An O atom (bonded to 2 In, 1 Ga and 1 Zn; 2.50 Å from the defect) at an O vacancy holding one H (charge -1; as H on metal; the missing O was bonded to 2 In, 1 Ga and 1 Zn; nearest metals In at 2.1 Å, Ga at 2.1 Å, Zn at 2.2 Å, In at 2.3 Å and Zn at 3.3 Å) in amorphous InGaZnO4 was studied in LAK on r2SCAN geometries (remark: such values missed their lab check; a learned potential made the glass; it may ionize in a larger cell; metals trap two of the electrons, and in HSE06 such forms are almost never as stable as charge +1; the sign means little, as η is near 1), where its C_Q (e²qQ/h) of ¹⁷O equals 1.42 MHz.

Within LAK on r2SCAN geometries, an O atom (of a hydroxyl; neighbours Zn at 2.04 Å (which has 4 O), In at 2.13 Å (5 O), Zn at 2.36 Å (5 O); H at 0.971 Å; 0.97 Å from the defect) at interstitial H (charge +1; as a hydroxyl; nearest metals Zn at 2.4 Å, Zn at 2.5 Å, In at 2.6 Å, Zn at 2.7 Å and Zn at 3.0 Å) in amorphous indium gallium zinc oxide with an atomic ratio of In:Ga:Zn = 1:3:2 (remark: such values missed their lab check; a learned potential made the glass) is found to have a C_Q (e²qQ/h) of ¹⁷O of -6.27 MHz and an electric-field-gradient (EFG) asymmetry η of 0.69.

Within HSE06 on r2SCAN geometries, an O atom (bonded to 1 In and 2 Ga at 1.87 to 2.16 Å) in amorphous In-Ga-Zn oxide (In:Ga:Zn = 2:2:1) (defect-free, quenched sample 1) (remark: such values missed their lab check; a learned potential made the glass) is found to have a C_Q (e²qQ/h) of ¹⁷O of 5.91 MHz.

Within r2SCAN, an O atom (bonded to 3 In and 1 Ga at 1.85 to 2.33 Å) in amorphous In-Ga-Zn oxide (In:Ga:Zn = 2:1:1) (defect-free, quenched sample 5) (remark: such values missed their lab check; a learned potential made the glass) is found to have a C_Q (e²qQ/h) of ¹⁷O of -3.43 MHz and an electric-field-gradient (EFG) asymmetry η of 0.33.

An O atom (bonded to 2 In and 2 Ga at 1.91 to 2.27 Å) in amorphous oxide of In and Ga in the atomic ratio 3:1 (defect-free, quenched sample 1) was studied in LAK on r2SCAN geometries (remark: such values missed their lab check; a learned potential made the glass), where its C_Q (e²qQ/h) of ¹⁷O equals -2.00 MHz.

Within HSE06 on r2SCAN geometries, an O atom (bonded to 3 Ga; 2.31 Å from the defect) at an O vacancy holding one H (charge -1; as H on metal; the missing O was bonded to 4 Ga; nearest metals Ga at 1.7 Å, Ga at 2.0 Å, Ga at 2.2 Å, Ga at 2.2 Å and Ga at 3.3 Å) in amorphous In-Ga oxide (In:Ga = 1:2) (remark: such values missed their lab check; a learned potential made the glass; it may ionize in a larger cell; metals trap two of the electrons, and in HSE06 such forms are almost never as stable as charge +1) is found to have a C_Q (e²qQ/h) of ¹⁷O of 5.00 MHz.

Within r2SCAN, an O atom (bonded to 3 Ga; 2.61 Å from the defect) at interstitial H (charge -1; as H on metal; nearest metals Ga at 1.6 Å, Ga at 2.0 Å, Ga at 2.7 Å, Ga at 2.8 Å and Ga at 3.2 Å) in amorphous Ga2O3 (remark: such values missed their lab check; a learned potential made the glass; usually not the lowest form at this charge) is found to have a C_Q (e²qQ/h) of ¹⁷O of 7.05 MHz and an electric-field-gradient (EFG) asymmetry η of 0.39.

An O atom (bonded to 4 In; 3.89 Å from the defect) at interstitial H (charge -1; as H on metal; nearest metals Ga at 1.6 Å, In at 1.8 Å, Ga at 3.3 Å, In at 3.3 Å and In at 3.5 Å) in amorphous oxide of In and Ga in the atomic ratio 1:1 was studied in LAK on r2SCAN geometries (remark: such values missed their lab check; a learned potential made the glass; usually not the lowest form at this charge; includes a lasting rearrangement of the glass), where its C_Q (e²qQ/h) of ¹⁷O equals -2.79 MHz.